With r2SCAN+rVV10, we obtain for In24VSi11S36 [P1] (remark: the magnetic order is undecided) a net magnetic moment μ of 0.01 Bohr magnetons per atom.